[HSE06] YNiAgZn [R3m, No. 160]: formation energy per atom = -0.3 eV atom⁻¹
[HSE06] SbVO₄ [I4₁/amd, No. 141] (remark: doubtful: it includes the strain energy of another functional's geometry): formation energy per atom = -1.9 eV atom⁻¹
[LDA] Ca₂LaTaO₆ [R3̄, No. 148] (remark: doubtful: it includes the strain energy of another functional's geometry): formation energy per atom = -3.4 eV atom⁻¹
[MACE-MPA-0 (machine-learned potential)] TaCo3 [Pmmn]: formation energy per atom = -0.2 eV atom⁻¹
[MS-PBEl] Zr₂V₃Ir [R3̄m, No. 166]: formation energy per atom = -0.5 eV atom⁻¹
[PET-MAD-S 1.6 (machine-learned potential)] WTi₃CN [Amm2, No. 38]: formation energy per atom = -0.9 eV atom⁻¹
[r2SCAN+D3(BJ)] Ti₂Nb₂SeS [Imma, No. 74]: formation energy per atom = -1.0 eV atom⁻¹
[MS0] ordered Ni₂Ge₀.₅Si₀.₅ [P4/mmm, No. 123]: formation energy per atom = -0.2 eV atom⁻¹
[LDA] ordered In₀.₅Ga₀.₅Se [Cm, No. 8] (remark: doubtful: it includes the strain energy of another functional's geometry): formation energy per atom = -0.4 eV atom⁻¹
[AM05] MgSc3Ru2 [P4/mmm]: formation energy per atom = -0.4 eV atom⁻¹
[HSE06] CdAg₂TiS₄ [I4̄, No. 82]: formation energy per atom = -0.8 eV atom⁻¹
[PBEsol] Ti₃Pt₄ [I4/mmm, No. 139]: formation energy per atom = -0.8 eV atom⁻¹